{"formula": "H interstitial in an amorphous In-W mixed oxide (In:W = 14:1 by moles of metal)", "case": "sample of 18 electron-trapping sites, Fermi energy at the conduction band edge", "xc": "HISS", "remark": "a learned potential made the glass; not checked against measurements; single trapped electrons weren't searched, and may be lower in hybrids", "fraction of sites with thermodynamically stable charge state +1 [%]": 100}
{"formula": "α-cristobalite SiO2(101) with a single-silanol density of 4.9 nm⁻²", "case": "band of the Si-O stretch of OH bonded to Si (mixed with the bend of OH bonded to Si; motion of the slab's own bonds; 5 modes per cell) at the reacting site before the step O-H* + Ru(EtCp)(dmpd) → O-Ru(EtCp)* + Hdmpd (dmpd = 2,4-dimethylpentadienyl), cell area 1.6 nm²", "xc": "PBEsol", "remark": "not checked against measurements", "out-of-plane IR intensity per cell [km/mol]": 300}
{"formula": "Si-terminated ZrSi2(021) slab with one Mg atom substituted for Si in its uppermost atomic plane", "case": "cell axes ordered c < a < b", "xc": "RPBE on rescaled rev-vdW-DF2 geometries", "remark": "the same calculation in rev-vdW-DF2 missed its lab check on pure metals; metastable, as the impurity lies lower away from the site", "substitution energy of Mg for Si relative to bulk Mg and bulk Si [eV]": 0.55, "ΔE_seg (this site minus the equivalent site at 5.6 Å depth) [eV]": -0.90}
{"formula": "initially unpassivated iridium (100) surface with sulfur adsorbed to an areal density of 3.4 atoms/nm²", "case": "reaction H2S(g) → S(surface) + H2(g), 1.18 nm² surface cell", "xc": "r²SCAN+rVV10", "remark": "this method missed its lab check", "average ΔE of reaction over the coverage range from zero to the present coverage [eV]": -3.04}